DFT results

Formula	Theory	Remark	Energy of substitutional F above the most favourable F configuration there [eV]	Relative energy of the substitutional F–vacancy pair on Ir sites, referenced to the most stable F state there [eV]	E(F_i) − E(most stable F state there) [eV]
diffusion of F along the Σ9 (221)[1-10] symmetric tilt grain boundary of fcc Ir	RPBE	the same calculation in r2SCAN missed its lab check	0.00	0.92	1.23